First-principles data

| formula | symmetry | functional | remark | mixing energy relative to K$_{2}$NaLiTe$_{2}$ and K$_{2}$NaLiSe$_{2}$ in the P$\bar{4}$m2 structure [meV per atom] |
|---|---|---|---|---|
| orthorhombic ordered KNa$_{0.5}$Li$_{0.5}$Te$_{0.75}$Se$_{0.25}$ | #42 | HSE06 hybrid DFT | doubtful: it includes the strain energy of another functional's geometry | 7.516 |